First-principles data

We ran HSE06@PBE on an ordered Sn0.25Si0.75C(11-20) slab (P3m1) (8.0 Å slab) and found that its ionization potential is 5.46 eV.

We ran rSCAN on a chalcopyrite BeSiN2(110) slab (7.2 Å slab) and found that its ionization potential is 6.37 eV.

When a BeTe(110) slab (F-43m) (9.9 Å slab) is calculated with DFT (LDA), the ionization potential is 5.52 eV.

We ran HSE06@PBE on a (0001) film of CaMg2Sb2 (about 8 Å thick, with Zn for the outermost Mg) and found that its ionization potential is 5.37 eV.

When the (10-10) surface of wurtzite AlP (P63mc) (10.0 Å film) is calculated with DFT-PBEsol, the ionization potential is 5.72 eV.

We ran HSE06@PBE on a ZrLi2N2(10-11) slab (P-3m1) (10.0 Å slab) and found that its ionization potential is 4.24 eV.

We ran SCAN on a TaAlO4(001) slab (P2/c) (4.9 Å slab) and found that its ionization potential is 7.08 eV.

When an orthorhombic SrH2(001) slab (7.2 Å slab) is calculated with DFT-r2SCAN, the ionization potential is 4.69 eV.

We ran r²SCAN+rVV10 on the (0001) face of geikielite (TiMgO3) (18.5 Å slab) and found that its ionization potential is 6.01 eV.

When an ordered Zr0.5Ti0.5S2(010) slab (P21/m) (3.7 Å slab) is calculated with DFT-PBEsol, the ionization potential is 6.35 eV.

When a nanosheet of Sc3BiSe2Te3S is calculated with revTPSS (remark: doubtful), the ionization potential is 5.91 eV.

We ran DFT-PBE on a neutral S vacancy (next to 2 Nb and 1 W) in a sheet of NbWReS6 (27-atom cell) and found that its ionization potential is 5.57 eV.

We ran HSEsol on an YbBaPBr(11-20) slab (R3m) (4.4 Å slab) (remark: 4f levels left out) and found that its ionization potential is 3.81 eV.

When an α-quartz GeO2(0001) slab (9.5 Å slab) is calculated with DFT-HSE06, the ionization potential is 9.54 eV.

When an Al2S3(10-10) slab (R-3c) (3.5 Å slab) is calculated with PW91, the ionization potential is 6.34 eV.

We ran vdW-DF-C09 on a 4H-Ge(0001) slab (P63/mmc) (d_slab = 19.7 Å, hydrogen termination) and found that its ionization potential is 4.23 eV.

We ran HSE06@PBE on an ordered AlAs0.5Sb0.5(11-20) slab (P3m1) (4.2 Å slab) and found that its ionization potential is 5.82 eV.

When the (100) surface of Ga2AlSb3 (I-4m2) (6.6 Å film) is calculated with DFT-r2SCAN, the ionization potential is 4.94 eV.

We ran PBE+U on the (100) surface of ZrTiO4 (Pmn21) (7.8 Å film) and found that its ionization potential is 7.08 eV.

We ran HSE06@PBE on a wurtzite SiC(10-10) slab (d_slab = 13.3 Å, hydrogen termination) and found that its ionization potential is 5.55 eV.

When an Au2O3(010) slab (Fdd2) (9.6 Å slab) is calculated with HSE06@PBE (remark: doubtful: the step to a band edge, which was taken from another method's bands, may not hold here), the ionization potential is 7.47 eV.

When a PdPtSe4(010) slab (P21/c) (11.8 Å slab) is calculated with HSE06@PBE, the ionization potential is 5.14 eV.

We ran DFT (LDA) on a sheet of ScAgP2S6 (P-31c) (1 layer) and found that its ionization potential is 6.31 eV.

When a GaIn2P2As(100) slab (Imm2) (4.2 Å slab) is calculated with HSE06@PBE, the ionization potential is 5.77 eV.

We ran HSE06@PBE on a sheet of epsilon-InSe (P-6m2) (3 layers) and found that its ionization potential is 5.81 eV.

When a Mg2AsI(11-20) slab (P3m1) (6.2 Å slab) is calculated with HSE06@PBE, the ionization potential is 5.28 eV.

When a neutral As vacancy in a sheet of As2Se3 (30-atom cell) is calculated with DFT-PBEsol (remark: doubtful), the ionization potential is 4.96 eV.

We ran PBE+D3(BJ) on a sheet of WMoS4 (C2/m) (1 layer) and found that its ionization potential is 5.80 eV.

When a ZnCl2(100) slab (Pna21) (12.8 Å slab) is calculated with PBE0@PBE, the ionization potential is 8.59 eV.

We ran HSEsol on an ordered Ga0.5Al0.5N(11-20) slab (R3m) (7.8 Å slab) and found that its ionization potential is 6.43 eV.

We ran r²SCAN+rVV10 on a sheet of PbBr2 (Pnma) (2 layers) and found that its ionization potential is 7.17 eV.

In experiments on SnO (P4/nmm), the ionisation energy is 4.65 eV (film, p-type, measured in air, photoelectron spectroscopy in air). We ran DFT-HSE06 on a nanosheet of SnO (Pnma) (4-layer) and found that its ionization potential is 5.45 eV.